Computed values

V$_{2}$NiSi (space group P4$_{2}$/mmc) was studied in r²SCAN, where its largest atomic moment equals 0.57 μB, its magnetisation equals 0.07 T, its size of the spin polarisation at Fermi level equals 0.00 % and its lead of parallel spins over the best other order equals -7 meV per magnetic atom. Ca$_{4}$Pd (space group I4/mmm) was studied in r²SCAN (remark: the magnetic order is undecided), where its largest atomic moment equals 0.07 μB, its magnetisation equals 0.04 T and its size of the spin polarisation at Fermi level equals 24 %. LiCr(TeO3)2 (space group P3) was studied in r²SCAN+U (remark: the magnetic order is undecided), where its largest atomic moment equals 2.42 μB, its magnetisation equals 0.09 T and its lead of parallel spins over the best other order equals -1 meV per magnetic atom. Within r²SCAN, Mn$_{4}$Co$_{8}$AlSi$_{3}$ (space group Pm$\bar{3}$m) is found to have a largest atomic moment of 3.06 μB, a magnetisation of 1.26 T, a size of the spin polarisation at Fermi level of 99 % and a lead of parallel spins over the best other order of 60 meV per magnetic atom.